DFT results

With linear response in r2SCAN, we obtain for BiRh<sub>2</sub>As in Pmn2<sub>1</sub>, No. 31 an electron-phonon coupling λ in r2SCAN of 0.56. Calculations on Cd<sub>2</sub>Ba in Imma, No. 74 with linear response in r2SCAN yield an electron-phonon coupling λ in r2SCAN of 0.53. With linear response in r2SCAN, we obtain for ZnPtGe in R-3m, No. 166 an electron-phonon coupling λ in r2SCAN of 0.49. Calculations on Mo<sub>2</sub>ScB<sub>4</sub> in Immm, No. 71 with linear response in r2SCAN yield an electron-phonon coupling λ in r2SCAN of 0.41.